DFT results

Formula  Case  Functional  Remark  Elastic stiffness constant C44 [GPa]  Elastic stiffness constant C55 [GPa]  Elastic stiffness constant C66 [GPa]
polar orthorhombic (Pca21) ZrO2 with Zn on 3.12% of the cation sites and compensating vacancies on 1.56% of the O sites  (001) film at -2% biaxial strain, one quasi-random Zr31ZnO63 cell, single domain, axis 1 the long one and 3 along the polarization as counted from fluorite  r²SCAN  not checked against measurements  82  85  128
ZrO₂:Ba (Pca2₁, 6.25% cation-site substitution, 3.12% of O sites vacant for charge balance)  fully relaxed, one Zr₃₀Ba₂O₆₂ special quasirandom structure (SQS), single-domain, x_1 along the long axis and x_3 along P, with P referenced to fluorite  GGA-PBEsol  not checked against measurements  77  69  92
ZrO₂ in the polar orthorhombic Pca2_1 structure with Y replacing 6.25% and Ti replacing 3.12% of the cations, charge-balanced by vacancies on 1.56% of the O sites  fully relaxed, one Zr₂₉Y₂TiO₆₃ special quasirandom structure (SQS), single-domain, x_1 along the long axis and x_3 along P, with P referenced to fluorite  DFT-LDA  not checked against measurements  77  80  114
polar orthorhombic Hf₀.₅Zr₀.₅O₂ (No. 29) with 6.25% of the anions replaced by N and 3.12% of the O sites vacant to balance charge  fully relaxed, one Hf₁₆Zr₁₆O₅₈N₄ special quasirandom structure (SQS), single-domain, x_1 along the long axis and x_3 along P, with P referenced to fluorite  r²SCAN  not checked against measurements  77  74  102
ZrO₂ (polar orthorhombic, No. 29) doped with Gd on 6.25% of cation sites and F on 3.12% of anion sites  fully relaxed, one Zr₃₀Gd₂O₆₂F₂ special quasirandom structure (SQS), single-domain, x_1 along the long axis and x_3 along P, with P referenced to fluorite  GGA-PBEsol  not checked against measurements  77  78  111
Pca2₁ ZrO₂ with Y on 12.5% and W on 6.25% of the cation sites  fully relaxed, one Zr₂₆Y₄W₂O₆₄ special quasirandom structure (SQS), single-domain, x_1 along the long axis and x_3 along P, with P referenced to fluorite  HSE  not checked against measurements  80  63  98
Hf₀.₅Zr₀.₅O₂:Gd (Pca2₁, 12.5% cation-site substitution, 3.12% of O sites vacant for charge balance)  (001) film, +2% biaxial strain, Hf₁₄Zr₁₄Gd₄O₆₂ SQS cell, single domain, axis 1 = long axis, axis 3 ∥ P (fluorite reference)  DFT-LDA  not checked against measurements  73  57  90
HfO₂:Ca (Pca2₁, 6.25% cation-site substitution, 3.12% of O sites vacant for charge balance)  (001) film, +2% biaxial strain, Hf₃₀Ca₂O₆₂ SQS cell, single domain, axis 1 = long axis, axis 3 ∥ P (fluorite reference)  DFT-LDA  not checked against measurements  83  72  101
Pca2₁ Hf₀.₅Zr₀.₅O₂ with La on 6.25% and Ta on 6.25% of the cation sites  fully relaxed, one Hf₁₄Zr₁₄La₂Ta₂O₆₄ special quasirandom structure (SQS), single-domain, x_1 along the long axis and x_3 along P, with P referenced to fluorite  GGA-PBEsol  not checked against measurements  81  80  116
polar orthorhombic (space group No. 29) ZrO₂ with Ge on 3.12% of cation sites and uncompensated V_O on 3.12% of the O sublattice  fully relaxed, one Zr₃₁GeO₆₂ special quasirandom structure (SQS), single-domain, x_1 along the long axis and x_3 along P, with P referenced to fluorite  r2SCAN+rVV10  not checked against measurements  82  82  111
ZrO₂ (polar orthorhombic, No. 29) doped with La on 12.5% of cation sites and F on 6.25% of anion sites  fully relaxed, one Zr₂₈La₄O₆₀F₄ special quasirandom structure (SQS), single-domain, x_1 along the long axis and x_3 along P, with P referenced to fluorite  r²SCAN  not checked against measurements  76  67  91
polar orthorhombic (Pca21) HfO2 with Y on 6.25% of the cation sites and compensating vacancies on 1.56% of the O sites  (001) film at +1% biaxial strain, one quasi-random Hf30Y2O63 cell, single domain, axis 1 the long one and 3 along the polarization as counted from fluorite  DFT-LDA  not checked against measurements  88  84  119
Hf₀.₅Zr₀.₅O₂:Mg (Pca2₁, 3.12% cation-site substitution, 1.56% of O sites vacant for charge balance)  (111) film, +2% biaxial strain, Zr₁₆Hf₁₅MgO₆₃ SQS cell, single domain, axis 1 = long axis, axis 3 ∥ P (fluorite reference)  r2SCAN+rVV10  not checked against measurements  77  64  103
polar orthorhombic (Pca21) HfO2 with Mg on 3.12% of the cation sites and compensating vacancies on 1.56% of the O sites  (001) film at +3% biaxial strain, one quasi-random Hf31MgO63 cell, single domain, axis 1 the long one and 3 along the polarization as counted from fluorite  r2SCAN+rVV10  not checked against measurements  81  49  92
Hf₀.₅Zr₀.₅O₂:Ba (Pca2₁, 3.12% cation-site substitution, 1.56% of O sites vacant for charge balance)  (001) film, +2% biaxial strain, Zr₁₆Hf₁₅BaO₆₃ SQS cell, single domain, axis 1 = long axis, axis 3 ∥ P (fluorite reference)  GGA-PBEsol  not checked against measurements  77  62  92
ZrO₂:Gd (Pca2₁, 6.25% cation-site substitution, 1.56% of O sites vacant for charge balance)  (001) film, -2% biaxial strain, Zr₃₀Gd₂O₆₃ SQS cell, single domain, axis 1 = long axis, axis 3 ∥ P (fluorite reference)  DFT-LDA  not checked against measurements; the polar phase is strongly distorted  60  71  104